| compound | symmetry | theory | result |
|---|---|---|---|
| Cs2SrZn2S4 (cesium strontium zinc sulfide) | C2/m | PBEsol | isotropic shear modulus μ (Hill approximation) 17.64 GPa; polycrystalline Young's modulus (Hill) 43.83 GPa; Poisson's ratio (Voigt–Reuss–Hill average) 0.242; longitudinal acoustic velocity (polycrystalline average) 3.525 km s⁻¹; transverse sound velocity vt of the polycrystalline aggregate 2.055 km s⁻¹ |
| Zr2Sn | P63/mmc | SevenNet-0 (machine-learned potential) | isotropic shear modulus μ (Hill approximation) 18.96 GPa; polycrystalline Young's modulus (Hill) 53.68 GPa; single-crystal elastic constant C11 136.0 GPa; single-crystal elastic constant C12 110.5 GPa; single-crystal elastic constant C13 71.17 GPa; single-crystal elastic constant C33 175.3 GPa |
| MgSc2ZrO | P4/mmm | MACE-MPA-0 (machine-learned potential) | isotropic shear modulus μ (Hill approximation) 53.76 GPa; polycrystalline Young's modulus (Hill) 137.2 GPa; single-crystal elastic constant C11 142.3 GPa; single-crystal elastic constant C12 79.57 GPa; single-crystal elastic constant C13 77.94 GPa; single-crystal elastic constant C33 162.9 GPa |
| CoPtNiGa | P4/nmm | MACE-MPA-0 (machine-learned potential) | isotropic shear modulus μ (Hill approximation) 65.97 GPa; polycrystalline Young's modulus (Hill) 176.7 GPa; single-crystal elastic constant C11 242.9 GPa; single-crystal elastic constant C12 154.4 GPa; single-crystal elastic constant C13 158.4 GPa; single-crystal elastic constant C33 219.2 GPa |
| Li3TaNb2Co3Al3 | Cc | PBEsol | isotropic shear modulus μ (Hill approximation) 84.79 GPa; polycrystalline Young's modulus (Hill) 210.8 GPa; highest Γ-point phonon frequency of the simulation cell 528.3 cm⁻¹; total energy with respect to the Imm2 configuration with 100% unlike-atom pairs 161.8 meV/atom; Poisson's ratio (Voigt–Reuss–Hill average) 0.243; longitudinal acoustic velocity (polycrystalline average) 6.092 km s⁻¹ |
| intermetallic ReIr3 | P6_3/mmc | r2SCAN | isotropic shear modulus μ (Hill approximation) 175.3 GPa; polycrystalline Young's modulus (Hill) 457.5 GPa; single-crystal elastic constant C11 671.4 GPa; single-crystal elastic constant C12 236.0 GPa; single-crystal elastic constant C13 246.2 GPa; single-crystal elastic constant C33 727.0 GPa |
| K4Zn4As2BiSb | I4mm | PET-MAD-S 1.6 (machine-learned potential) | isotropic shear modulus μ (Hill approximation) 16.64 GPa; polycrystalline Young's modulus (Hill) 41.22 GPa; single-crystal elastic constant C11 54.66 GPa; single-crystal elastic constant C12 14.83 GPa; single-crystal elastic constant C13 16.02 GPa; single-crystal elastic constant C33 36.99 GPa |
| D022 vanadium trialuminide | - | PET-OMat-S (machine-learned potential) | isotropic shear modulus μ (Hill approximation) 88.98 GPa; polycrystalline Young's modulus (Hill) 214.3 GPa; single-crystal elastic constant C11 210.0 GPa; single-crystal elastic constant C12 108.0 GPa; single-crystal elastic constant C13 51.90 GPa; single-crystal elastic constant C33 244.2 GPa |
| La6AsP4Bi | C2/m | MACE-MPA-0 (machine-learned potential) | isotropic shear modulus μ (Hill approximation) 40.93 GPa; polycrystalline Young's modulus (Hill) 101.0 GPa; Poisson's ratio (Voigt–Reuss–Hill average) 0.234; longitudinal acoustic velocity (polycrystalline average) 4.495 km s⁻¹; transverse sound velocity vt of the polycrystalline aggregate 2.649 km s⁻¹; Debye characteristic temperature from elastic data 283.0 K |
| ordered Hf0.5Ti0.5VN2 | Pmm2 | GFN1-xTB (tight binding) | isotropic shear modulus μ (Hill approximation) 99.08 GPa; polycrystalline Young's modulus (Hill) 257.4 GPa; Poisson's ratio (Voigt–Reuss–Hill average) 0.299; longitudinal acoustic velocity (polycrystalline average) 6.114 km s⁻¹; transverse sound velocity vt of the polycrystalline aggregate 3.273 km s⁻¹; Debye characteristic temperature from elastic data 530.7 K |
| ScGaGe (scandium gallium germanide) | Cmcm | PET-OMat-S (machine-learned potential) | isotropic shear modulus μ (Hill approximation) 35.72 GPa; polycrystalline Young's modulus (Hill) 92.49 GPa; Poisson's ratio (Voigt–Reuss–Hill average) 0.295; longitudinal acoustic velocity (polycrystalline average) 4.690 km s⁻¹; transverse sound velocity vt of the polycrystalline aggregate 2.531 km s⁻¹; Debye characteristic temperature from elastic data 317.5 K |
| Cr4HfSe8 | P-3m1 | SevenNet-l3i5 (machine-learned potential) | isotropic shear modulus μ (Hill approximation) 29.42 GPa; polycrystalline Young's modulus (Hill) 74.14 GPa; single-crystal elastic constant C11 97.12 GPa; single-crystal elastic constant C12 38.57 GPa; single-crystal elastic constant C13 29.27 GPa; single-crystal elastic constant C33 78.87 GPa |